Crystal	Space group	System	Theory	Result
orthorhombic ordered Mg0.5Cd0.5S	Pmc21, orthorhombic	(010) slab, 14.1 Å thick film	DFT-HSE06	VBM depth below vacuum 7.00 eV
monoclinic ordered SnSi2.5Ge0.5C3	Cm, monoclinic	Ga_Si (site 2 of 5), doped with 10% gallium	r2SCAN+rVV10+SOC	DOS near EF (about ±0.4 eV) 0.038 states/eV per atom
monoclinic AsS2	C2, monoclinic	-	optB86b-vdW	computed bandgap energy 1.77 eV
hexagonal Li2NbVSe4	P-6m2, hexagonal	Na_Li, 1 of 8 replaced	DFT-PBEsol	ΔE_sub 0.55 eV